Calculations on AgLaMgY (F-43m) with DFT-PBEsol yield a lowest optical phonon at the zone centre (negative if imaginary) of 65.07 cm⁻¹.
Calculations on MgSiF6 (Fm-3m) with DFT (LDA) yield a volume of 11.8 Å³ per atom.
With DFT-r2SCAN, we obtain for BiAu2In (Pm) (at 4 GPa) a volume of 22.0 Å³ per atom.
With DFT-PBEsol, we obtain for VNbB8 (C2/m) a lowest optical phonon at the zone centre (negative if imaginary) of 233.9 cm⁻¹.